Computed values

PET-MAD-S 1.6 (machine-learned potential) predicts that Y2Sc5N7 (space group R-3m) has a minimum optical phonon frequency ω$_{min}$ at the Γ point (imaginary modes negative) of 83.80 cm-1.
PBE predicts that Co1 H5 Li1 Sc1 (space group P4/nmm, No. 129) (-1.5% biaxial strain parallel to (001)) has an out-of-plane strain normal to (001) of 0.660 %.
PBE gives Mg4 O5 Sn1 (space group R$\bar{3}$m, No. 166) a m$_{e}$* of 0.74 m₀.
PBEsol predicts that O2 Pb1 S1 Sn1 (space group I4mm, No. 107) has a near-Fermi-level density of states (DOS, window half-width ≈ 0.2 eV) of 0.350 states/eV per atom.
PBE+D3(BJ) gives Mo3 Re1 S8 (space group P$\bar{6}$m2, No. 187) (P = 1.5 GPa) an a-axis length of 3.129 Å, a lattice parameter c of 23.59 Å, a density of 6.063 g/cm³, an avg. NN distance r$_{NN}$ of 2.394 Å, a minimum first-shell coordination distance d$_{min}$ of Re of 2.393 Å and a maximum distance from Re to its first-shell neighbors of 2.393 Å.
PBEsol+SOC gives Ga1 N1 a theoretical E$_{gap}$ of 1.76 eV. In experiments on it, the band gap is 3.44 eV (2H, direct).
LDA predicts that Cd1 Cu1 O4 Sn2 (space group Pm, No. 6) has an average distance from the Cu site to its 4 nearest neighbors of 1.917 Å.
PBE+U gives Eu1 Ge1 N2 (space group Cmce, No. 64) a net magnetic moment μ of 1.75 Bohr magnetons per atom.
SevenNet-l3i5 (machine-learned potential) gives ilmenite-type NaNbO$_{3}$ (space group R$\bar{3}$, No. 148) a heat of formation of -2.43 eV per atom. Measurements on NaNbO3 (orthorhombic, Pbcm) find a formation enthalpy of -1287 kJ/mol (298 K).
revPBE gives Al1 O3 Sc1 (space group R32, No. 155) (P = 2 GPa) a theoretical E$_{gap}$ of 4.35 eV.
PBEsol predicts that Ba3 O9 Ti2 Zr1 (space group P$\bar{3}$m1, No. 164) (sheared by +1.5% between the [0001] and [1$\bar{1}$00] axes) has a m$_{e}$* of 0.60 m₀.
PW91 gives Ge9 Si3 Sn4 (space group P3m1, No. 156) (+3% uniaxial strain parallel to [0001]) an energy difference ΔE with respect to the unstrained lattice of 8.356 meV atom⁻¹ and a σ (uniaxial, tension positive) of 3.250 GPa.